First-principles data

With DFT (PBEsol), we obtain for a neutral H interstitial defect (H_i) in diamond cubic Si (periodic cell with 32 atoms) a maximum host-atom displacement Δr_max of 0.435 Å. With DFT (PBE), we obtain for the ordered LiCl0.6Br0.4(11-20) surface (R-3m) (film 5.4 angstroms in thickness) an electron affinity of 1.92 eV. Calculations on the In3AsSb2(010) surface (Imm2) (film 6.8 angstroms in thickness) with DFT (PBEsol) yield a surface energy per unit area of 0.50 J/m². With PET-OMAD-S (machine-learned potential), we obtain for a sheet of ZrSe3 (P2_1/m) (1 ML) (remark: doubtful: it includes the strain energy of another functional's geometry) a ΔEf of -1.09 eV per atom. Calculations on Ni6TlAlN2 (P4/mmm) with DFT (PBEsol) yield an average DOS within approximately ±0.4 eV of the Fermi level of 0.559 states/eV per atom, an isotropic shear modulus μ (Hill approximation) of 65.11 GPa, a Hill-averaged Young's modulus of 176.8 GPa, a C11 of 331.7 GPa, a C12 of 150.0 GPa and a C13 of 151.1 GPa. With DFT (PBE), we obtain for the (010) surface of MnP-type PdGe (Pnma) (3.6 Å film) a work function of 4.76 eV. With revPBE, we obtain for the δ-Ni2Si(100) surface (film 9.8 angstroms in thickness) a work function of 4.35 eV. Experimentally, Ni2Si (Pnma) has a work function of 4.94 eV. Calculations on TiSnSi2O8 (P3m1) with r2SCAN meta-GGA yield a crystal density of 2.270 g/cm^3, an avg. NN distance rNN of 1.651 Å, a unit-cell parameter a of 5.666 Å, a c-axis length of 9.227 Å, an average distance from Si to its 4 nearest neighbors of 1.614 Å and an average distance from Sn to its 4 nearest neighbors of 1.897 Å. With DFT (PBE), we obtain for the neutral As vacancy (V_As) in zinc blende InAs (F-43m) (In-rich environment, 32 atoms per supercell) (remark: doubtful: it includes the strain energy of another functional's geometry) an energy of formation of 1.69 eV. Calculations on the neutral Ti vacancy (V_Ti) in epsilon-Ti2N (P4_2/mnm) (periodic cell with 24 atoms) with r2SCAN meta-GGA yield an average outward breathing displacement of the defect's nearest neighbours of 0.028 Å and a maximum host-atom displacement Δr_max of 0.113 Å. With PET-OMat-S (machine-learned potential), we obtain for RuNiAl3 (I4mm) a mean atomic volume of 13.3 Å³/atom. With DFT (PBEsol), we obtain for a (110) film of BP (with a thickness of about 10 Å) a valence band maximum below the vacuum level of 5.59 eV. With vdW-DF, we obtain for the SnSi2(100) surface (Imma) (H-terminated 8.1 Å slab) an electron affinity of 3.80 eV. Calculations on SnSSe (Pm) with PBE+D3(BJ) yield a mean layer spacing of 5.912 Å. With DFT (PBE), we obtain for the NiPt(11-20) surface (R-3m) (film 9.5 angstroms in thickness) an avg. NN distance rNN of 2.563 Å, a vertical distance between the film's topmost and bottommost nuclei of 8.006 Å and a shortest nearest-neighbor distance of 2.489 Å. Calculations on a sheet of ordered MoSe0.5S1.5 (Cm) (2-layer-thick film) with PBE+D3(BJ) yield an avg. NN distance rNN of 2.421 Å, a thickness between the outermost atoms of 9.610 Å and a mean layer spacing of 6.151 Å. With DFT-LDA, we obtain for a neutral Nb antisite on the Ta site (Nb_Ta) in TaNbO5 (Pmc2_1) (28 atoms per supercell, pure elements as reference) an energy of formation of 0.72 eV. With r2SCAN meta-GGA, we obtain for the Pd4S(100) surface (P-42_1c) (film 7.6 angstroms in thickness) (remark: doubtful: it includes the strain energy of another functional's geometry) a surface energy per unit area of 1.32 J/m². With rev-vdW-DF2, we obtain for RuBr3 (P6_3/mcm) (remark: doubtful) an average DOS within approximately ±0.4 eV of the Fermi level of 0.632 states/eV per atom. Calculations on the β-SbO2(001) surface (film 9.1 angstroms in thickness) with rSCAN yield a work function of 6.65 eV. With r2SCAN meta-GGA, we obtain for the neutral N vacancy (V_N) (next to 2 Si) in Zr3Si3N8 (R3) (periodic cell with 28 atoms) a total magnetic moment per cell of 0.999 μB and a maximum spin magnetic moment on a single atom of 0.106 μB. With HSE06@PBE, we obtain for a sheet of ordered GaTe0.5Se0.5 (R3m) (3-layer-thick film) (remark: doubtful) a valence band maximum below the vacuum level of 4.82 eV. Calculations on a neutral Ti antisite on the Nb site (Ti_Nb) in TiNbRu4Al2 (R-3m) (periodic cell with 32 atoms) with DFT-LDA (remark: doubtful) yield an average DOS within approximately ±0.4 eV of the Fermi level of 0.536 states/eV per atom. Calculations on the ordered AlP0.2As0.8(11-20) surface (R3m) (film 4.0 angstroms in thickness) with DFT (PBE) yield a surface energy per unit area of 0.58 J/m².